First-principles data

Compound & System & Method & Remark & Thermodynamic energy threshold E$_{thr}$ at 0 K [eV] \\
\hline
gas-phase dissociative ionization e⁻ + CH2NHMe → MeN=CH2 + H⁺ + 2 e⁻ & parent molecule: methylaminomethyl radical & PBE0-D3(BJ)//ωB97X-D3(BJ) & not checked against measurements & 15.25 \\
the gas-phase dissociative electron attachment e⁻ + Al(vinyl)Cl2 → Al(vinyl)Cl + Cl⁻ & - & B2GP-PLYP-D3(BJ)//ωB97X-D3(BJ) & not checked against measurements & 1.56 \\
the gas-phase dissociative electron attachment e⁻ + SiF3(NHMe) → SiF3⁻ + NHMe & - & CCSD(T)//ωB97X-D3(BJ) & not checked against measurements & 2.47 \\
gas-phase dissociative ionization e⁻ + Mo(cod)(CO)2 → Mo(CO)2⁺ + cod + 2 e⁻ & cod: 1,5-cyclooctadiene & ωB97M-V//ωB97X-D3(BJ) & not checked against measurements; far from the other functionals & 9.48 \\
dissociative electron ionisation of an isolated MoOBr$_3$ molecule into MoOBr$_2$⁺, atomic bromine and 2 outgoing electrons & - & B2GP-PLYP-D3(BJ)//ωB97X-D3(BJ) & not checked against measurements & 11.69 \\
gas-phase dissociative electron attachment e⁻ + AlF3(NHMe2) → AlF3⁻ + HNMe2 & - & ωB97M-V//ωB97X-D3(BJ) & not checked against measurements & 1.08 \\
gas-phase dissociative electron attachment e⁻ + ZnMe(NMe2) → Zn(NMe2)⁻ + CH3 & - & ωB97M-V//ωB97X-D3(BJ) & not checked against measurements & 1.85 \\
neutral loss of O$_2$CH on electron ionization of gaseous Rh(O$_2$CH)$_2$ (products: Rh(O$_2$CH)⁺ + O$_2$CH + 2 e⁻) & - & PBE0-D3(BJ)//ωB97X-D3(BJ) & not checked against measurements & 12.18 \\
gas-phase dissociative ionization e⁻ + HfI(NMe2)2 → HfI(NMe2)⁺ + NMe2 + 2 e⁻ & - & PBE0-D3(BJ)//ωB97X-D3(BJ) & not checked against measurements & 10.30 \\
the gas-phase dissociative electron attachment e⁻ + Ta(NtBu)Br2 → Ta(NtBu)Br⁻ + Br & - & PBE0-D3(BJ)//ωB97X-D3(BJ) & not checked against measurements; includes a large, rough spin-orbit shift & 3.06 \\
gas-phase reaction e + Fe(CO)$_4$(OH$_2$) → CO⁺ + Fe(CO)$_3$(OH$_2$) + 2e & - & PBE0-D3(BJ)//ωB97X-D3(BJ) & not checked against measurements; the double hybrid and the other functionals disagree & 14.95 \\
dissociative electron ionisation of an isolated MoCl$_4$I molecule into MoCl$_4$⁺, atomic iodine and 2 outgoing electrons & - & ωB97M-V//ωB97X-D3(BJ) & not checked against measurements & 9.32 \\
gas-phase dissociative electron attachment e⁻ + Hf(NH2)2(NMe2) → Hf(NH2)(NMe2) + NH2⁻ & - & r2SCAN-D4//ωB97X-D3(BJ) & not checked against measurements & 4.08 \\
the gas-phase dissociative ionization e⁻ + SiF2ClBr → SiF2Cl⁺ + Br + 2 e⁻ & - & PBE0-D3(BJ)//ωB97X-D3(BJ) & not checked against measurements & 12.73 \\
the gas-phase dissociative ionization e⁻ + InH2(NH2) → InH2⁺ + NH2 + 2 e⁻ & - & CCSD(T)//ωB97X-D3(BJ) & not checked against measurements & 10.00 \\
the gas-phase ion-pair formation e⁻ + MoO2H2 → Mo(O)H2⁺ + O⁻ + e⁻ & - & B2GP-PLYP-D3(BJ)//ωB97X-D3(BJ) & not checked against measurements & 13.59 \\
gas-phase ion-pair formation e⁻ + SnMe(OH)3 → Sn(OH)3⁻ + CH3⁺ + e⁻ & - & ωB97M-V//ωB97X-D3(BJ) & not checked against measurements & 9.67 \\
the gas-phase ion-pair formation e⁻ + GeMe3(OSiH3) → GeMe2(OSiH3)⁺ + CH3⁻ + e⁻ & - & B2GP-PLYP-D3(BJ)//ωB97X-D3(BJ) & not checked against measurements & 9.88 \\
gas-phase dissociative electron attachment e⁻ + Ni(dmap) → Ni + dmap⁻ & dmap: 1-dimethylamino-2-propoxo & r2SCAN-D4//ωB97X-D3(BJ) & not checked against measurements; the double hybrid and the other functionals disagree; an electronic state is unsure & 1.98 \\
dissociative electron ionisation of an isolated BFCl molecule into BCl⁺, atomic fluorine and 2 outgoing electrons & - & ωB97M-V//ωB97X-D3(BJ) & not checked against measurements & 15.23 \\
dissociative (e,2e) reaction of gas-phase MoO$_2$Cl(NH$_2$) leading to neutral MoO$_2$(NH$_2$) and the Cl⁺ ion & - & ωB97M-V//ωB97X-D3(BJ) & not checked against measurements & 17.18 \\
O-loss channel forming W(O)H₂⁻ in DEA to gaseous WO₂H₂ & - & ωB97M-V//ωB97X-D3(BJ) & not checked against measurements; a ground state's spin is unsure & 5.98 \\
gas-phase ion-pair formation e⁻ + WF6(SMe2) → WF5(SMe2)⁺ + F⁻ + e⁻ & - & r2SCAN-D4//ωB97X-D3(BJ) & not checked against measurements & 8.56 \\
the gas-phase dissociative ionization e⁻ + CH2FBr → CH2F + Br⁺ + 2 e⁻ & - & PBE0-D3(BJ)//ωB97X-D3(BJ) & - & 14.66 \\
I⁻ formation from gaseous CH$_2$BrI by electron-induced ion-pair dissociation, leaving CH$_2$Br⁺ & - & r2SCAN-D4//ωB97X-D3(BJ) & not checked against measurements & 7.77 \\
the gas-phase dissociative electron attachment e⁻ + Al(CH2Ph)Cl2 → AlCl2⁻ + CH2Ph & - & PBE0-D3(BJ)//ωB97X-D3(BJ) & not checked against measurements & 0.64 \\
gas-phase ion-pair formation e⁻ + NHEt → CH2=NH⁺ + CH3⁻ + e⁻ & parent molecule: ethylaminyl radical & CCSD(T)//ωB97X-D3(BJ) & not checked against measurements & 10.67 \\
gas-phase dissociative electron attachment e⁻ + MoCl5(SMe) → MoCl5⁻ + SMe & - & B2GP-PLYP-D3(BJ)//ωB97X-D3(BJ) & not checked against measurements & -3.15 \\
gas-phase dissociative electron attachment e⁻ + YCp2 → YCp + Cp⁻ & - & ωB97M-V//ωB97X-D3(BJ) & not checked against measurements; a ground state's spin is unsure & 2.32 \\
gas-phase dissociative ionization e⁻ + AlH2(NHMe) → AlH2 + NHMe⁺ (rearranged) + 2 e⁻ & - & ωB97M-V//ωB97X-D3(BJ) & not checked against measurements & 10.33 \\
gas-phase ion-pair formation e⁻ + SeH(SiMe3) → Se(SiMe3)⁺ + H⁻ + e⁻ & - & PBE0-D3(BJ)//ωB97X-D3(BJ) & not checked against measurements & 10.99 \\
the gas-phase dissociative electron attachment e⁻ + Ru(MeCp)H → RuH + MeCp⁻ & - & r2SCAN-D4//ωB97X-D3(BJ) & not checked against measurements & 2.15 \\